[DFT (PBEsol)] Cu4In3AlO8 (C2/m), +0.75% biaxial strain parallel to (001): energy relative to the unstrained cell = 1.000 meV/atom, mean in-plane stress, positive in tension = 1.869 GPa
[SevenNet-0 (machine-learned potential)] kesterite Cu2ZnSnSe4, (100)-plane biaxial strain: +3%, cell clamped out of plane: energy relative to the unstrained cell = 14.07 meV/atom, mean in-plane stress, positive in tension = 2.940 GPa
[DFT (PBEsol)] rock-salt LiH, +1% biaxial strain parallel to (001): energy relative to the unstrained cell = 0.473 meV/atom, mean in-plane stress, positive in tension = 0.936 GPa
[DFT (PBEsol)] ZnTe (P63mc), (0001)-plane biaxial strain: +2%, cell clamped out of plane: energy relative to the unstrained cell = 8.208 meV/atom, mean in-plane stress, positive in tension = 2.297 GPa
[r2SCAN meta-GGA] ZrTiNb2N4 (R3m), -1% biaxial strain parallel to (0001) (remark: doubtful): energy relative to the unstrained cell = 3.276 meV/atom
[DFT (PBE)] Li4PbSe2I2 (P4/mmm), +1.2% uniaxial strain parallel to [100]: energy relative to the unstrained cell = 0.366 meV/atom, uniaxial stress, positive in tension = 0.374 GPa
[PET-OMAD-S (machine-learned potential)] CuPt-ordered Ga2PAs (R3m), -1% uniaxial strain parallel to [11-20]: energy relative to the unstrained cell = 0.796 meV/atom, uniaxial stress, positive in tension = -1.149 GPa
[DFT (PBE)] InGa2As3 (I-4m2), -1.2% biaxial strain parallel to (001): energy relative to the unstrained cell = 2.369 meV/atom, mean in-plane stress, positive in tension = -1.162 GPa
[r2SCAN meta-GGA] chernovite-(Y) (YAsO4), +1.6% uniaxial strain parallel to [100]: energy relative to the unstrained cell = 1.988 meV/atom, uniaxial stress, positive in tension = 3.280 GPa
[PET-OMat-S (machine-learned potential)] Fe6PtPd (P4/mmm), [100]–[001] shear strain: +1.2%: energy relative to the unstrained cell = 0.402 meV/atom, shear stress = 0.825 GPa
[DFT (PBE)] HfGeZr2O8 (P1), +1.5% strain along the [100] axis, no transverse cell relaxation: energy relative to the unstrained cell = 1.973 meV/atom, uniaxial stress, positive in tension = 3.886 GPa
[CHGNet 0.3.0 (machine-learned potential)] Nb6AsP5 (C2), +3% uniaxial strain parallel to [100]: energy relative to the unstrained cell = 4.851 meV/atom, uniaxial stress, positive in tension = 3.125 GPa
[GFN1-xTB (tight binding)] Al3P2As (P3m1), +0.5% uniaxial strain parallel to [0001]: energy relative to the unstrained cell = 0.211 meV/atom, uniaxial stress, positive in tension = 0.613 GPa
[DFT (PBEsol)] BaCaNb2O6 (P4/mmm), +0.75% uniaxial strain parallel to [100]: energy relative to the unstrained cell = 0.603 meV/atom, uniaxial stress, positive in tension = 2.031 GPa
[r2SCAN meta-GGA] W3MoO12 (Pmm2), +1.6% biaxial strain in the (001) plane, other dimensions held: energy relative to the unstrained cell = 11.48 meV/atom, mean in-plane stress, positive in tension = 7.996 GPa
[MACE-MPA-0 (machine-learned potential)] NaLiVO2 (Cm), -0.75% uniaxial strain parallel to [010]: energy relative to the unstrained cell = 0.275 meV/atom, uniaxial stress, positive in tension = -0.862 GPa
[DFT (PBE)] InAlO3 (P63/mmc), +2% biaxial strain parallel to (10-10): energy relative to the unstrained cell = 7.955 meV/atom, mean in-plane stress, positive in tension = 5.557 GPa
[DFT (PBEsol)] Ti5NiBSi2 (Amm2), +2% biaxial strain in the (001) plane, other dimensions held (remark: doubtful): energy relative to the unstrained cell = 12.32 meV/atom
[PET-MAD-S 1.6 (machine-learned potential)] NbAlB4 (Pmmm), +2.4% biaxial strain parallel to (100): energy relative to the unstrained cell = 14.23 meV/atom, mean in-plane stress, positive in tension = 10.30 GPa
[SevenNet-l3i5+D3(BJ) (machine-learned potential)] AlSb, -3% biaxial strain parallel to (001): energy relative to the unstrained cell = 8.093 meV/atom, mean in-plane stress, positive in tension = -1.486 GPa
[DFT (PBEsol)] Nb5Si3 (P63/mcm), -2% biaxial strain parallel to (11-20): energy relative to the unstrained cell = 15.19 meV/atom, mean in-plane stress, positive in tension = -7.589 GPa
[DFT (PBEsol)] SnGe3Si2N8 (Pm), +1.6% uniaxial strain parallel to [010]: energy relative to the unstrained cell = 3.419 meV/atom, uniaxial stress, positive in tension = 5.652 GPa
[PET-OMAD-S (machine-learned potential)] CdZnTe2 (P3m1), -3% biaxial strain in the (0001) plane: energy relative to the unstrained cell = 15.47 meV/atom, mean in-plane stress, positive in tension = -2.704 GPa
[PET-OMat-S (machine-learned potential)] TiGeSi (F222), +1.5% uniaxial strain parallel to [001]: energy relative to the unstrained cell = 3.017 meV/atom, uniaxial stress, positive in tension = 4.105 GPa